Task: estimate the r2SCAN meta-GGA result for KClF2 (P6_3/mmc, hexagonal).
Answer: atomic volume 22.7 Å³ per atom

Task: estimate the DFT (PBEsol) result for VNi5 (C2/m, monoclinic) (+1.5% uniaxial deformation along [001]).
Answer: density of states N(E) averaged over approximately EF ± 0.2 eV 1.036 states/eV per atom, E(ε) − E(0) 1.891 meV per atom and σ_uniaxial (tensile > 0) 3.687 GPa

Q: What does r2SCAN+D3(BJ) give for laitakarite (Bi4Se3) (-4.5% [1-100] uniaxial strain, lateral dimensions fixed)?
A: The lowest optical-branch frequency at the BZ center (negative for an imaginary mode) is 24.11 cm⁻¹.

Task: estimate the HISS result for PbSc2RuO6 (R3, rhombohedral).
Answer: maximum site-projected spin moment 1.389 Bohr magnetons

Q: What does r2SCAN meta-GGA give for PdMn8 (I4/mmm, tetragonal)?
A: The atomic volume is 11.0 Å³ per atom.

Task: estimate the r2SCAN meta-GGA result for WMoTaC3 (P-6, hexagonal).
Answer: lowest optical-branch frequency at the BZ center (negative for an imaginary mode) 153.0 cm⁻¹

Task: estimate the HSE06 hybrid DFT result for Ga5N2PAs2 (Cm, monoclinic).
Answer: calculated band gap 0.85 eV

Q: What does r2SCAN meta-GGA give for Hg2Zn2S3Se (R3m, rhombohedral)?
A: The electron effective mass m* is 0.08 m0.